Computed values

Formula & Space group & System & Method & Remark & Result \\
\hline
SiO2 & P6222 & +1% biaxial strain in the (11-20) plane & non-SCC DFTB (tight binding) & - & energy relative to the unstrained cell 1.763 meV/atom; mean in-plane stress, positive in tension 2.173 GPa \\
PbGeP₂ & P3m1 & -1.2% (0001) biaxial strain & PBE+D3(BJ) & - & energy relative to the unstrained cell 2.820 meV/atom; mean in-plane stress, positive in tension -1.405 GPa \\
Pb₃Sn₂S₂Se₃ & R3̄m & +1% (101̄0) biaxial strain & PBE & - & energy relative to the unstrained cell 1.382 meV/atom; mean in-plane stress, positive in tension 0.811 GPa \\
ZrTi₃O₈ & C2/m & -1% (001) biaxial strain & GFN1-xTB (tight binding) & - & energy relative to the unstrained cell 1.447 meV/atom; mean in-plane stress, positive in tension -2.362 GPa \\
BaSrZr₂O₆ & Fm3̄m & sheared by +2.25% between the [110] and [001] axes & PET-OMAD-S (machine-learned potential) & - & energy relative to the unstrained cell 1.715 meV/atom; shear stress 1.696 GPa \\
CdSnO3 & C2/m & -1% biaxial strain in the (010) plane & PBE & - & energy relative to the unstrained cell 1.941 meV/atom; mean in-plane stress, positive in tension -1.907 GPa \\
buetschliite (K₂CaC₂O₆) & - & -0.5% (0001) biaxial strain & SCAN & - & energy relative to the unstrained cell 0.355 meV/atom; mean in-plane stress, positive in tension -0.711 GPa \\
Sb₂Se₂Te & R3m & -1.5% (0001) biaxial strain & PBE+D3(BJ) & - & energy relative to the unstrained cell 3.487 meV/atom; mean in-plane stress, positive in tension -1.341 GPa \\
InBNP & P3m1 & -2.4% biaxial (0001) strain at constant perpendicular cell length & PET-MAD-S 1.6+D3(BJ) (machine-learned potential) & - & energy relative to the unstrained cell 16.78 meV/atom; mean in-plane stress, positive in tension -8.687 GPa \\
Si₂SnGe & P31m & -1% (0001) biaxial strain & r2SCAN & - & energy relative to the unstrained cell 2.775 meV/atom; mean in-plane stress, positive in tension -1.885 GPa \\
Sn & Imma & -4.5% (001) biaxial strain & GFN1-xTB (tight binding) & doubtful & energy relative to the unstrained cell 84.85 meV/atom; mean in-plane stress, positive in tension -14.60 GPa \\
SiC₂ & P3̄m1 & +0.5% (0001) biaxial strain & non-SCC DFTB (tight binding) & - & energy relative to the unstrained cell 0.841 meV/atom; mean in-plane stress, positive in tension 2.856 GPa \\
AlBN2 & P3m1 & -1.6% biaxial strain in the (0001) plane & PBE & - & energy relative to the unstrained cell 7.462 meV/atom; mean in-plane stress, positive in tension -9.244 GPa \\
PtSn4 & Ccce & +2% biaxial strain in the (001) plane, other dimensions held & MACE-MPA-0 (machine-learned potential) & - & energy relative to the unstrained cell 7.814 meV/atom; mean in-plane stress, positive in tension 2.405 GPa \\
Pb₃CdS₄ & Pmmm & -1% (001) biaxial strain & r2SCAN & - & energy relative to the unstrained cell 1.859 meV/atom; mean in-plane stress, positive in tension -1.137 GPa \\
Ag₃AuCu₂Sn₂ & Amm2 & -2.25% (001) biaxial strain & PBE & doubtful & energy relative to the unstrained cell 4.304 meV/atom \\